Relaxed structures from a DFT study of interstitial H in amorphous In2O3

They can include metastable forms and reference structures, such as a clean host or a free molecule. Learned potentials proposed many of the starting structures, and made any amorphous part.

A periodic cell (1 H, 72 In and 108 O atoms, charge -1), relaxed in r2SCAN:
181
Lattice="13.5484 0 0 0 13.5484 0 0 0 13.5484" pbc="T T T"
O 5.662 4.622 0.107
In 0.548 2.68 0.21
In 3.877 11.484 0.452
In 11.209 3.604 0.748
O 3.618 6.249 0.681
In 12.866 6.664 0.69
O 11.101 10.739 0.72
O 0.678 11.472 0.865
O 12.985 8.732 0.997
O 2.872 9.691 1.024
O 1.152 0.899 1.112
O 9.934 8.167 1.203
In 12.326 12.372 1.176
In 4.266 8.164 1.317
O 11.215 5.631 1.425
In 6.85 5.87 1.413
In 9.282 0.868 1.479
O 5.681 11.654 1.485
O 7.516 2.176 1.568
O 4.676 2.31 1.586
In 3.904 4.322 1.575
In 9.174 10.348 1.564
O 11.37 0.476 1.794
In 3.102 0.898 1.831
O 8.331 12.584 1.772
O 0.874 6.022 1.912
O 12.949 3.155 1.985
O 6.18 7.736 2.007
O 8.71 5.379 2.115
O 10.157 2.676 2.238
O 3.063 12.351 2.314
In 12.141 9.585 2.78
In 1.397 11.17 2.841
O 5.65 4.738 2.902
O 2.378 3.845 2.988
In 10.098 6.857 2.989
In 6.261 2.399 3.21
In 1.398 7.464 3.245
O 7.777 10.169 3.166
O 12.851 11.613 3.197
In 6.818 12.112 3.228
O 3.365 7.955 3.27
In 0.361 4.428 3.368
O 10.343 10.327 3.397
In 11.88 1.685 3.481
In 9.275 3.962 3.612
O 11.887 7.681 3.623
O 0.596 9.3 3.595
O 5.844 0.352 3.933
In 6.915 8.454 3.874
O 3.034 0.933 3.982
O 8.497 7.203 4.349
O 5.309 10.868 4.287
In 3.846 12.518 4.301
O 10.708 5.336 4.489
O 10.448 0.164 4.558
H 10.492 2.757 4.641
O 2.562 10.806 4.627
O 13.225 0.541 4.652
In 3.061 2.919 4.686
O 7.84 2.99 4.715
O 12.906 3.254 4.785
O 0.676 6.155 4.767
O 5.131 2.937 4.929
In 5.43 5.349 4.926
In 4.02 9.094 4.939
O 5.501 7.472 4.997
In 9.166 10.595 5.048
In 12.025 12.401 5.139
O 7.846 12.295 5.251
In 12.08 6.911 5.563
In 0.906 9.751 5.691
O 3.577 4.92 5.757
In 9.014 0.536 5.957
In 5.508 1.16 5.981
O 0.178 11.585 6.039
In 11.257 3.875 6.111
O 7.684 9.506 6.059
O 2.382 8.328 6.233
In 6.115 11.143 6.233
In 0.221 1.621 6.284
O 1.853 2.869 6.317
In 2.151 6.27 6.302
O 10.775 10.989 6.347
O 4.604 12.79 6.313
In 8.441 6.751 6.379
O 12.962 8.57 6.471
O 6.729 5.224 6.572
O 4.73 9.683 6.817
O 9.913 2.332 6.94
O 10.356 7.594 6.89
O 7.277 1.271 7.014
In 8.02 3.451 6.987
O 9.505 5.006 7.076
O 12.297 5.474 7.13
O 12.055 13.374 7.505
O 4.238 1.631 7.622
O 12.621 2.748 7.638
In 11.457 9.158 7.837
O 1.34 0.476 7.867
In 3.135 3.414 7.876
In 3.349 13.279 7.938
O 1.764 5.197 8.012
In 0.297 12.132 8.005
O 9.333 13.436 8.015
O 7.496 7.411 8.151
In 3.333 9.058 8.203
O 2.34 11.242 8.162
O 6.747 11.371 8.177
O 3.999 6.997 8.349
In 7.694 9.472 8.259
In 10.66 11.916 8.382
In 5.892 6.011 8.507
In 11.029 1.513 8.553
In 10.667 6.12 8.592
In 13.43 4.431 8.653
O 9.606 10.104 8.848
In 7.42 13.191 8.779
O 12.465 10.762 8.878
O 7.608 3.815 9.024
O 4.685 4.253 9.021
O 11.868 7.712 9.321
O 1.67 8.238 9.487
O 1.833 3.001 9.596
O 11.491 4.371 9.701
In 2.489 6.321 9.675
In 0.892 1.094 9.906
O 6.314 0.879 10
In 5.996 2.938 9.994
O 4.048 9.865 10.001
O 3.493 13.236 10.046
O 12.404 1.12 10.08
O 9.329 5.98 10.238
O 0.75 12.468 10.194
O 9.78 1.902 10.346
In 2.613 11.323 10.297
O 0.361 5.696 10.382
O 7.297 9.333 10.439
In 9.102 3.935 10.649
O 6.231 6.422 10.566
In 13.456 7.865 10.624
O 10.665 12.162 10.648
O 7.923 12.461 10.756
In 8.092 7.427 11.034
In 12.587 11.541 10.967
In 9.038 10.712 11.092
In 8.18 0.903 11.443
O 3.237 5.392 11.415
In 5.492 9.648 11.402
In 2.823 3.157 11.486
In 4.843 0.133 11.569
In 12.156 4.917 11.58
O 9.73 8.806 11.645
O 4.707 2.368 11.676
O 7.456 2.972 11.705
In 11.349 0.915 11.842
O 12.974 9.679 11.808
O 1.428 1.54 11.908
In 5.13 6.159 12.268
O 2.194 11.202 12.312
O 5.258 11.537 12.259
O 10.215 4.463 12.544
O 11.677 6.936 12.476
O 1.067 7.623 12.553
O 12.751 12.967 12.634
O 12.229 2.611 12.744
O 6.532 0.512 12.849
O 4.96 8.195 12.776
O 9.606 0.756 12.967
O 7.754 6.551 13.018
In 11.254 9.037 13.032
In 1.366 13.155 12.958
In 1.909 5.799 13.092
O 13.539 4.863 13.154
O 8.315 10.648 13.176
In 1.082 9.624 13.329
O 3.506 13.5 13.336
In 6.221 2.554 13.455
O 2.445 3.712 13.527
In 9.739 6.335 13.502
In 7.008 12.149 13.534

A periodic cell (1 H, 72 In and 108 O atoms, charge -1), relaxed in HSE06:
181
Lattice="13.5484 0 0 0 13.5484 0 0 0 13.5484" pbc="T T T"
In 9.743 6.314 0.001
In 7.005 12.157 0.015
O 5.653 4.626 0.083
In 0.559 2.673 0.232
In 3.886 11.483 0.472
In 11.245 3.614 0.749
O 3.567 6.225 0.67
In 12.858 6.662 0.711
O 11.108 10.718 0.755
O 2.925 9.669 0.905
O 0.667 11.46 0.902
O 12.986 8.723 1.007
O 1.193 0.903 1.107
O 9.935 8.161 1.22
In 12.31 12.364 1.182
In 4.249 8.123 1.278
O 11.218 5.623 1.448
In 6.84 5.859 1.388
In 9.283 0.879 1.463
O 5.671 11.725 1.505
O 7.502 2.178 1.554
O 4.669 2.318 1.568
In 3.888 4.319 1.56
In 9.171 10.347 1.578
O 11.358 0.455 1.835
In 3.13 0.876 1.831
O 8.33 12.609 1.788
O 12.965 3.154 2
O 0.837 6.033 1.95
O 6.158 7.713 1.975
O 8.7 5.412 2.109
O 10.154 2.685 2.202
O 3.04 12.333 2.329
In 12.125 9.585 2.785
O 5.633 4.746 2.883
In 1.345 11.216 2.892
O 2.374 3.835 2.976
In 10.088 6.873 3.007
O 7.746 10.172 3.145
In 6.271 2.413 3.208
O 3.328 8.021 3.229
O 12.816 11.619 3.22
In 6.822 12.13 3.243
In 1.383 7.478 3.257
In 0.371 4.43 3.375
O 10.311 10.279 3.41
In 11.869 1.679 3.503
In 9.291 3.974 3.576
O 0.577 9.312 3.604
O 11.862 7.694 3.651
In 6.911 8.445 3.823
O 5.877 0.376 3.937
O 3.065 0.931 3.968
O 5.295 10.888 4.294
In 3.839 12.509 4.309
O 8.493 7.23 4.36
O 10.687 5.334 4.489
O 10.45 0.154 4.604
H 10.506 2.739 4.614
O 2.536 10.819 4.636
O 13.206 0.561 4.7
In 3.089 2.927 4.662
O 7.832 3.088 4.679
O 12.916 3.272 4.797
O 0.675 6.165 4.771
O 5.139 2.928 4.924
In 5.444 5.368 4.905
O 5.487 7.494 4.932
In 4.002 9.102 4.922
In 9.161 10.6 5.062
In 12.023 12.411 5.177
O 7.842 12.284 5.253
In 12.069 6.924 5.575
O 3.576 4.959 5.665
In 0.893 9.739 5.701
In 9.023 0.508 5.994
In 5.512 1.152 5.973
In 11.249 3.878 6.1
O 7.688 9.531 6.078
O 0.161 11.566 6.06
O 2.373 8.315 6.225
In 6.109 11.125 6.233
In 0.248 1.67 6.284
O 1.91 2.86 6.304
In 2.155 6.256 6.283
O 4.603 12.791 6.31
In 8.441 6.749 6.377
O 10.76 11.007 6.356
O 12.945 8.575 6.481
O 6.721 5.238 6.563
O 4.696 9.688 6.796
O 9.935 2.333 6.945
O 10.353 7.593 6.915
O 7.293 1.302 6.964
In 8.028 3.455 6.967
O 9.499 5.011 7.069
O 12.279 5.477 7.115
O 4.245 1.605 7.617
O 12.037 13.363 7.563
O 12.646 2.763 7.652
O 1.339 0.486 7.871
In 3.14 3.368 7.905
In 11.46 9.155 7.86
In 3.346 13.271 7.937
O 1.775 5.178 7.994
In 0.293 12.141 8.01
O 9.311 13.415 8.031
O 7.477 7.421 8.119
In 3.349 9.05 8.208
O 2.338 11.262 8.176
O 6.74 11.352 8.175
In 7.71 9.467 8.266
O 4.018 6.998 8.376
In 10.657 11.908 8.403
In 5.899 6.008 8.5
In 11.04 1.522 8.56
In 13.416 4.475 8.638
In 10.655 6.127 8.59
In 7.421 13.148 8.804
O 9.609 10.096 8.853
O 12.471 10.755 8.878
O 7.633 3.774 9.012
O 4.718 4.223 8.984
O 11.881 7.703 9.331
O 1.684 8.224 9.456
O 1.872 2.974 9.615
O 11.517 4.419 9.704
In 2.488 6.31 9.651
In 0.871 1.101 9.905
O 6.342 0.868 9.996
In 6.018 2.918 9.975
O 4.025 9.861 10.016
O 3.547 13.202 10.04
O 12.397 1.157 10.102
O 9.321 5.974 10.228
O 0.734 12.483 10.173
In 2.609 11.338 10.298
O 9.788 1.915 10.352
O 0.376 5.723 10.364
O 7.29 9.308 10.453
O 6.269 6.369 10.556
In 13.49 7.9 10.598
In 9.095 3.935 10.654
O 10.677 12.12 10.652
O 7.948 12.458 10.762
In 12.599 11.538 10.969
In 8.101 7.416 11.061
In 9.037 10.708 11.115
In 8.198 0.901 11.44
O 3.233 5.381 11.388
In 5.477 9.631 11.401
In 2.832 3.116 11.497
In 4.859 0.115 11.575
In 12.142 5.01 11.568
O 4.719 2.351 11.66
O 7.459 2.961 11.7
O 9.72 8.819 11.67
O 12.962 9.678 11.812
In 11.37 0.927 11.864
O 1.437 1.509 11.9
In 5.124 6.124 12.219
O 2.124 11.226 12.289
O 5.266 11.506 12.284
O 10.248 4.468 12.541
O 11.649 6.946 12.519
O 1.067 7.638 12.53
O 12.748 12.954 12.647
O 4.984 8.139 12.741
O 6.543 0.504 12.834
O 12.253 2.569 12.806
O 9.62 0.753 12.959
In 1.891 5.802 13.037
O 7.786 6.535 13.019
In 11.25 9.033 13.045
In 1.365 13.153 12.972
O 13.519 4.89 13.139
O 8.33 10.684 13.202
In 1.074 9.632 13.335
O 3.517 13.474 13.339
In 6.22 2.549 13.445
O 2.419 3.718 13.498

A periodic cell (1 H, 72 In and 108 O atoms, charge -1), relaxed in r2SCAN:
181
Lattice="13.5484 0 0 0 13.5484 0 0 0 13.5484" pbc="T T T"
In 7.027 12.188 0.009
O 5.615 4.689 0.086
In 0.497 2.759 0.207
In 3.862 11.523 0.436
In 10.922 3.428 0.748
O 3.584 6.33 0.739
In 12.785 6.575 0.787
O 11.055 10.701 0.769
O 0.628 11.469 0.853
O 12.966 8.664 1.03
O 1.11 0.968 1.119
O 2.8 9.737 1.134
O 9.897 8.095 1.174
In 12.285 12.32 1.229
In 6.727 5.984 1.412
In 4.28 8.244 1.357
O 4.664 2.338 1.535
O 11.136 5.541 1.46
O 5.662 11.638 1.464
In 9.324 0.871 1.626
In 3.847 4.368 1.567
In 9.144 10.198 1.563
O 7.603 2.42 1.681
O 11.428 0.532 1.774
In 3.063 0.929 1.821
O 8.289 12.649 1.775
O 8.618 5.45 1.946
O 12.889 3.199 1.986
O 0.873 6.03 1.961
O 6.209 7.865 2.062
O 3.028 12.374 2.284
In 1.46 11.016 2.749
O 5.545 4.781 2.865
In 12.158 9.436 2.859
O 2.358 3.815 3.014
In 10.031 6.834 2.992
In 8.937 3.679 3.118
In 6.099 2.422 3.183
O 7.782 10.24 3.161
O 12.859 11.497 3.23
In 6.776 12.127 3.212
In 1.512 7.41 3.307
O 3.441 7.976 3.31
In 11.984 1.754 3.388
In 0.39 4.461 3.373
O 10.265 9.806 3.454
O 0.596 9.204 3.647
O 9.778 1.783 3.661
O 11.927 7.387 3.689
H 11.242 4.624 3.78
O 5.757 0.374 3.861
O 2.946 0.927 3.965
In 7.009 8.512 3.98
O 10.434 4.901 4.242
O 5.29 10.873 4.292
In 3.804 12.527 4.274
O 8.495 7.105 4.378
O 7.539 3.545 4.628
O 2.591 10.774 4.563
O 10.249 12.75 4.649
In 2.983 2.885 4.739
O 12.635 3.422 4.667
O 13.03 0.623 4.75
O 5.04 2.877 4.931
In 5.589 5.229 4.942
O 0.829 6.142 4.871
O 5.586 7.424 5.032
In 4.129 9.081 4.975
In 9.283 10.822 5.014
In 12.158 12.289 5.214
O 7.686 12.391 5.232
In 9.08 0.566 5.677
In 12.345 7.013 5.688
In 1.012 9.812 5.691
O 3.68 4.845 5.849
In 5.53 1.13 5.967
O 7.779 9.621 6.01
O 0.372 11.684 6.092
In 11.252 3.926 6.196
O 2.463 8.387 6.236
In 6.138 11.206 6.222
O 1.741 2.824 6.349
O 4.562 12.805 6.296
In 2.399 6.327 6.401
In 8.478 6.783 6.425
In 0.171 1.465 6.475
O 10.895 10.833 6.489
O 13.085 8.692 6.569
O 9.982 2.303 6.679
O 6.753 5.282 6.688
O 7.374 1.364 6.82
In 8.03 3.484 6.882
O 10.45 7.566 6.883
O 4.823 9.694 6.868
O 9.561 5.005 7.056
O 12.354 5.503 7.143
O 12.162 13.407 7.476
O 4.266 1.657 7.619
O 12.576 2.782 7.651
In 3.149 3.438 7.855
In 11.452 9.205 7.856
O 9.412 13.5 7.925
O 1.384 0.449 7.963
O 1.786 5.198 8.026
In 3.407 13.301 7.984
O 7.511 7.51 8.14
In 0.366 12.09 8.107
O 3.926 7 8.238
In 3.356 9.119 8.226
In 7.706 9.567 8.232
O 2.401 11.246 8.232
O 6.78 11.475 8.169
In 10.694 11.95 8.394
In 10.989 1.507 8.509
In 5.854 6.106 8.469
In 10.716 6.163 8.616
In 13.472 4.426 8.696
In 7.535 13.26 8.782
O 9.598 10.175 8.908
O 7.707 3.683 8.968
O 4.707 4.293 9.017
O 12.488 10.805 8.953
O 11.887 7.768 9.336
O 1.684 8.262 9.467
O 1.833 3.018 9.601
O 11.507 4.417 9.71
In 2.477 6.344 9.692
In 6.022 2.963 9.949
O 6.353 0.905 9.985
In 0.896 1.111 9.968
O 12.399 1.123 10.052
O 4.071 9.854 10.054
O 3.527 13.265 10.08
O 9.281 6.012 10.152
O 9.794 1.899 10.325
O 0.793 12.479 10.299
O 0.373 5.718 10.399
O 7.316 9.407 10.43
In 2.68 11.35 10.376
O 6.188 6.567 10.496
In 9.12 3.957 10.59
In 13.48 7.895 10.63
O 10.68 12.232 10.659
O 7.965 12.525 10.78
In 8.11 7.489 10.986
In 12.582 11.571 11.026
In 9.054 10.75 11.106
O 3.269 5.445 11.421
In 5.544 9.699 11.44
In 8.195 0.956 11.495
In 2.836 3.203 11.501
In 4.873 0.196 11.596
In 12.145 4.895 11.637
O 9.747 8.838 11.641
O 4.724 2.41 11.656
O 7.46 3.025 11.691
In 11.342 0.946 11.832
O 12.957 9.697 11.846
O 1.411 1.6 11.944
In 5.181 6.244 12.241
O 5.272 11.608 12.254
O 2.234 11.21 12.382
O 10.145 4.479 12.481
O 11.659 6.901 12.527
O 1.142 7.696 12.477
O 12.188 2.709 12.707
O 12.72 13.002 12.68
O 4.946 8.268 12.818
O 6.547 0.591 12.913
O 7.657 6.619 12.942
O 9.618 0.86 13.04
In 1.333 13.193 12.988
In 1.924 5.877 13.083
In 11.256 8.989 13.053
O 0.037 4.917 13.168
O 8.289 10.646 13.188
O 3.48 0.001 13.332
In 1.064 9.62 13.336
In 6.241 2.656 13.444
O 2.441 3.764 13.533
In 9.636 6.274 13.518

A periodic cell (1 H, 72 In and 108 O atoms, charge -1), relaxed in HSE06:
181
Lattice="13.5484 0 0 0 13.5484 0 0 0 13.5484" pbc="T T T"
In 9.652 6.284 0
In 7.037 12.188 0.022
O 5.593 4.697 0.05
In 0.501 2.767 0.224
In 3.874 11.517 0.44
O 3.493 6.309 0.745
O 11.069 10.702 0.75
In 10.906 3.435 0.77
In 12.787 6.581 0.799
O 0.633 11.46 0.864
O 12.969 8.665 1.042
O 1.148 0.978 1.089
O 2.837 9.729 1.062
O 9.918 8.103 1.221
In 12.29 12.306 1.227
In 4.247 8.195 1.32
In 6.716 5.958 1.38
O 4.639 2.347 1.517
O 11.144 5.55 1.473
O 5.663 11.687 1.466
In 9.336 0.88 1.632
In 3.808 4.368 1.554
In 9.17 10.21 1.578
O 7.566 2.421 1.66
O 11.423 0.485 1.828
In 3.08 0.901 1.81
O 8.282 12.68 1.787
O 8.603 5.464 1.942
O 12.913 3.176 2.004
O 0.803 6.039 2.033
O 6.173 7.828 2.012
O 3.025 12.355 2.282
O 5.499 4.797 2.825
In 1.445 11.028 2.762
In 12.15 9.434 2.871
O 2.34 3.824 3.022
In 10.036 6.792 3.004
In 8.926 3.671 3.085
O 7.765 10.216 3.135
In 6.085 2.424 3.163
O 12.876 11.503 3.236
In 6.783 12.123 3.215
In 1.502 7.409 3.337
O 3.406 8.021 3.283
In 11.955 1.764 3.399
In 0.376 4.455 3.385
O 10.295 9.958 3.449
O 9.755 1.783 3.682
O 0.588 9.207 3.651
O 5.761 0.375 3.847
H 11.224 4.572 3.834
O 11.872 7.436 3.751
O 2.956 0.913 3.94
In 7 8.485 3.906
O 10.402 4.886 4.238
O 5.283 10.877 4.293
In 3.816 12.518 4.267
O 8.523 7.161 4.386
O 7.49 3.638 4.551
O 2.574 10.789 4.562
In 2.984 2.868 4.713
O 12.588 3.458 4.656
O 10.245 12.767 4.739
O 12.988 0.659 4.796
O 5.026 2.859 4.902
In 5.609 5.21 4.908
O 0.826 6.151 4.896
O 5.586 7.428 4.964
In 4.127 9.079 4.955
In 9.28 10.838 5.052
In 12.162 12.294 5.2
O 7.674 12.38 5.231
In 9.072 0.589 5.699
In 12.349 7.028 5.715
In 1.017 9.81 5.691
O 3.699 4.854 5.819
In 5.532 1.123 5.943
O 7.794 9.65 6.041
O 0.339 11.664 6.106
In 11.246 3.927 6.221
O 2.466 8.371 6.221
In 6.145 11.185 6.22
O 1.765 2.8 6.33
O 4.571 12.804 6.289
In 2.417 6.312 6.386
In 8.488 6.797 6.417
In 0.174 1.478 6.502
O 10.893 10.831 6.519
O 13.091 8.701 6.577
O 7.392 1.473 6.672
O 10.004 2.308 6.728
O 6.755 5.293 6.669
O 4.793 9.7 6.84
In 8.028 3.517 6.878
O 10.452 7.574 6.925
O 9.558 5.019 7.046
O 12.342 5.508 7.144
O 12.147 13.416 7.542
O 4.266 1.637 7.594
O 12.596 2.797 7.674
In 3.156 3.413 7.848
In 11.468 9.217 7.868
O 1.382 0.447 7.965
O 1.797 5.182 8.009
In 3.409 13.294 7.973
O 9.363 13.488 7.972
O 7.494 7.513 8.103
In 0.362 12.09 8.109
O 3.946 6.994 8.245
In 3.371 9.111 8.22
In 7.731 9.549 8.242
O 2.395 11.256 8.236
O 6.753 11.425 8.187
In 10.695 11.954 8.402
In 10.981 1.51 8.535
In 5.865 6.087 8.454
In 10.72 6.182 8.629
In 13.472 4.461 8.696
O 9.587 10.192 8.935
In 7.557 13.124 8.903
O 7.713 3.677 8.97
O 4.736 4.253 8.981
O 12.495 10.81 8.957
O 11.909 7.778 9.342
O 1.705 8.25 9.439
O 1.86 2.997 9.599
O 11.55 4.471 9.724
In 2.483 6.335 9.66
In 6.038 2.929 9.926
O 6.4 0.88 9.985
In 0.866 1.121 9.958
O 12.384 1.162 10.083
O 9.278 6.012 10.138
O 4.055 9.85 10.054
O 3.596 13.221 10.058
O 0.786 12.495 10.281
O 9.795 1.926 10.35
O 0.41 5.738 10.396
In 2.68 11.359 10.365
O 6.231 6.512 10.474
O 7.314 9.376 10.457
In 9.095 3.97 10.611
In 13.516 7.918 10.606
O 10.684 12.197 10.66
O 7.979 12.503 10.88
In 8.122 7.475 11.01
In 12.589 11.579 11.027
In 9.073 10.727 11.144
O 3.279 5.435 11.382
In 5.527 9.673 11.431
In 8.214 0.971 11.522
In 2.84 3.163 11.491
In 4.889 0.171 11.599
O 4.726 2.383 11.627
O 7.447 3.017 11.693
In 12.134 4.924 11.657
O 9.748 8.828 11.676
O 12.959 9.705 11.842
In 11.365 0.979 11.869
O 1.414 1.578 11.922
In 5.185 6.208 12.18
O 5.281 11.57 12.267
O 2.203 11.232 12.357
O 10.152 4.497 12.479
O 1.145 7.719 12.456
O 11.645 6.904 12.562
O 12.2 2.731 12.743
O 12.728 13.007 12.683
O 4.944 8.205 12.776
O 6.549 0.585 12.904
O 7.696 6.604 12.938
O 9.64 0.856 13.045
In 1.916 5.88 12.999
In 1.342 13.197 12.98
In 11.273 8.987 13.064
O 0.04 4.95 13.166
O 8.315 10.665 13.224
In 1.067 9.633 13.329
O 3.493 13.527 13.324
In 6.221 2.651 13.436
O 2.421 3.766 13.491

A periodic cell (72 In and 108 O atoms), relaxed in r2SCAN:
180
Lattice="13.5484 0 0 0 13.5484 0 0 0 13.5484" pbc="T T T"
In 9.67 6.283 0.015
In 0.589 2.711 0.144
O 5.638 4.676 0.125
In 3.818 11.482 0.434
O 10.891 10.771 0.511
In 11.22 3.589 0.748
In 12.842 6.654 0.743
O 3.613 6.31 0.766
O 0.629 11.439 0.859
O 1.096 0.931 1.135
O 12.893 8.738 1.064
O 2.787 9.689 1.128
In 12.241 12.169 1.2
O 9.918 8.052 1.257
In 6.783 5.993 1.435
In 4.31 8.242 1.367
O 5.623 11.537 1.443
In 9.342 0.811 1.498
O 11.224 5.564 1.495
In 9.117 10.122 1.515
O 4.673 2.301 1.565
O 7.611 2.364 1.634
In 3.925 4.352 1.607
O 8.195 12.688 1.75
In 3.056 0.886 1.826
O 11.396 0.323 1.855
O 13.06 3.208 1.932
O 8.651 5.321 1.945
O 0.854 6.048 1.975
O 6.222 7.855 2.104
O 10.321 2.559 2.329
O 3.003 12.339 2.305
In 1.413 11.017 2.789
O 5.68 4.779 2.912
In 12.139 9.368 2.976
O 2.413 3.916 3.056
In 10.066 6.593 3.102
In 12.226 1.705 3.197
In 6.162 2.146 3.153
O 7.791 10.239 3.152
O 12.848 11.456 3.234
In 6.715 12.058 3.184
In 8.847 3.677 3.267
In 1.548 7.402 3.323
O 3.473 7.951 3.329
In 0.394 4.483 3.42
O 10.308 10.098 3.361
O 0.599 9.172 3.69
O 11.865 7.394 3.784
O 5.625 0.225 3.865
O 2.923 0.947 3.963
In 7.001 8.548 4.037
O 5.275 10.82 4.31
In 3.777 12.52 4.295
O 10.114 4.852 4.449
O 8.464 7.125 4.353
O 7.939 2.303 4.53
O 2.568 10.772 4.598
O 13.078 0.581 4.684
In 3.068 2.897 4.723
O 12.695 3.315 4.658
O 10.168 13.004 4.65
O 5.168 2.87 4.869
In 5.473 5.358 4.92
O 0.831 6.149 4.889
In 4.093 9.095 4.998
In 9.232 10.923 4.962
O 5.562 7.462 5.092
In 12.067 12.335 5.177
O 7.616 12.413 5.243
In 12.365 7.003 5.748
In 0.993 9.827 5.74
In 8.87 0.598 5.787
O 3.673 4.833 5.847
In 5.51 1.143 6.006
O 7.754 9.658 5.975
In 11.191 3.943 6.071
O 0.285 11.685 6.061
In 6.106 11.202 6.248
O 1.756 2.86 6.29
O 2.441 8.378 6.27
O 4.549 12.804 6.314
In 0.158 1.543 6.376
In 2.394 6.32 6.422
In 8.546 6.617 6.357
O 10.828 10.876 6.416
O 6.837 5.085 6.504
O 13.054 8.711 6.602
O 9.922 2.303 6.693
O 10.44 7.525 6.893
O 4.807 9.685 6.891
O 7.238 1.335 7.107
In 8.064 3.399 7.127
O 12.334 5.457 7.123
O 9.565 4.941 7.247
O 12.091 13.404 7.458
O 4.189 1.646 7.592
O 12.539 2.776 7.605
In 11.393 9.203 7.846
O 1.326 0.48 7.919
In 3.098 3.411 7.86
O 1.767 5.182 8.026
O 7.499 7.392 8.032
In 3.337 13.286 7.965
O 9.345 13.496 7.964
In 0.301 12.122 8.066
O 3.974 6.942 8.234
In 3.377 9.074 8.249
In 7.694 9.471 8.178
O 2.349 11.246 8.208
O 6.784 11.408 8.188
In 10.638 11.946 8.362
In 10.983 1.503 8.486
In 5.931 5.979 8.486
In 13.442 4.403 8.668
In 10.711 6.147 8.656
In 7.46 13.217 8.813
O 9.578 10.13 8.863
O 12.438 10.805 8.913
O 4.66 4.26 9.028
O 7.555 3.922 9.085
O 11.889 7.76 9.331
O 1.734 8.222 9.506
O 1.8 3.013 9.607
O 11.523 4.401 9.732
In 2.518 6.293 9.685
O 6.323 0.903 10.032
In 0.88 1.092 9.953
O 12.379 1.143 10.044
In 5.973 2.953 10.016
O 4.055 9.866 10.056
O 3.48 13.278 10.072
O 9.728 1.938 10.273
O 9.342 6.007 10.28
O 0.749 12.468 10.259
O 0.376 5.722 10.383
O 7.298 9.35 10.386
In 2.641 11.349 10.35
O 6.204 6.515 10.525
In 13.503 7.888 10.602
O 10.644 12.211 10.641
In 9.104 3.966 10.68
O 7.92 12.495 10.814
In 8.098 7.47 11.04
In 12.549 11.533 10.993
In 9.019 10.724 11.104
O 3.264 5.432 11.447
In 5.545 9.694 11.428
In 8.171 0.941 11.479
In 2.832 3.202 11.485
In 4.832 0.179 11.607
In 12.168 4.967 11.604
O 9.723 8.823 11.633
O 4.704 2.402 11.697
O 7.458 3.01 11.727
In 11.356 0.901 11.819
O 12.973 9.664 11.816
O 1.436 1.567 11.933
O 5.221 11.598 12.236
In 5.178 6.224 12.272
O 2.2 11.187 12.363
O 11.631 6.903 12.542
O 10.209 4.453 12.576
O 1.025 7.622 12.597
O 12.715 12.946 12.66
O 12.232 2.596 12.756
O 4.96 8.254 12.817
O 6.526 0.569 12.913
O 9.631 0.873 12.982
O 7.687 6.6 12.999
In 11.244 8.988 13.027
In 1.303 13.152 12.998
In 1.938 5.838 13.137
O 0.011 4.886 13.167
O 8.162 10.555 13.168
In 1.05 9.604 13.346
O 3.453 13.519 13.351
In 6.252 2.634 13.472
O 2.48 3.75 13.541
In 6.97 12.151 13.537
